First-principles data

Calculations on an O vacancy that has trapped two H in amorphous In–Ga–Zn oxide of composition In:Ga:Zn = 2:1:3 (mean over sites) with DD-PBE0 (remark: a learned potential made the glass; not checked against measurements) yield a lowest single-jump barrier, M–H → M′–H, charge 0 of 0.65 eV.
With HISS, we obtain for the H<sub>2</sub> interstitial in amorphous In-Ga oxide with a cation ratio of In:Ga = 2:1 (mean over sites beside voids) (remark: a learned potential made the glass; not checked against measurements) a barrier height of the easiest single hop taking H<sub>2</sub> to one H on metal and an OH group, charge state 0 of 0.83 eV and a lowest single-hop diffusion barrier for H<sub>2</sub> (q = 0) of 1.17 eV.
Calculations on O-vacancy defect in a-In-Ga-Zn-O of metal composition In:Ga:Zn = 2:1:1 (atomic) (mean over sites) with HSE06 (remark: a learned potential made the glass; not checked against measurements) yield a lowest single-hop vacancy migration barrier, charge +2 of 0.63 eV.
With HSE06, we obtain for substitutional H on an O site (H_O) in amorphous InGaZnO<sub>4</sub> quenched at 270 K/ps (mean over 4 sites with 1 In + 1 Ga + 2 Zn around the site) (remark: a learned potential made the glass; not checked against measurements; in r2SCAN it would probably ionise first at some sites) a lowest single-jump barrier, M–H → M′–H, charge +1 of 1.38 eV.
With HSE06, we obtain for an O vacancy holding one H in amorphous In-Ga oxide (In:Ga = 1:1) (mean over sites) (remark: a learned potential made the glass; not checked against measurements; in r2SCAN it would probably ionise first at some sites) a lowest activation energy for one-step transfer of H from metal to oxygen forming OH, charge +1 of 1.19 eV and a lowest single-jump barrier, M–H → M′–H, charge +1 of 1.57 eV.
Calculations on an O vacancy that has trapped two H in amorphous In–Ga–Zn oxide of composition In:Ga:Zn = 3:1:2 (mean over sites) with HSE06 (relaxed in HSE06) (remark: a learned potential made the glass; not checked against measurements; in r2SCAN it would probably ionise first at some sites; a larger cell would probably lower r2SCAN's barrier at most sites) yield a minimum elementary-step reaction barrier from two metal-coordinated H to H<sub>2</sub> (defect charge 0) of 1.15 eV.
With HSE06 (relaxed in HSE06), we obtain for O-vacancy defect in a-In-Ga-Zn-O of metal composition In:Ga:Zn = 3:1:1 (atomic) (mean over sites) (remark: a learned potential made the glass; not checked against measurements) a lowest single-hop vacancy migration barrier, charge +2 of 0.57 eV.
Calculations on interstitial H in amorphous Ga-Zn oxide (Ga:Zn = 1:1) (mean over 18 sites with 2 Zn around the site) with HSE06 (remark: a learned potential made the glass; not checked against measurements; in r2SCAN it would probably ionise first at some sites) yield a lowest single-jump barrier, M–H → M′–H, charge -1 of 0.82 eV.